Computed values

crystal & system & functional & remark & shortest Hf-O bond distance [Å] & maximum bond distance r$_{max}$(Hf–O) [Å] & r(Hf_surf–Cl_ads) [Å] \\
\hline
hydroxylated monoclinic HfO$_2$($\bar{1}$11) surface (2.3 terminal OH/nm², 2.3 bridging OH/nm²) & surface Hf atom (bonded to 6 O, and to Cl of the adsorbate; 1.8 Å below the adsorbate-free surface's top heavy atom; one of 3 alike) beside reacted HfCl4 (split into Cl3Hf (on Hf and O) and Cl (on Hf)), surface coverage 0.76 nm⁻² & r2SCAN+rVV10 & other products may be lower & 2.01 & 2.30 & 2.79 \\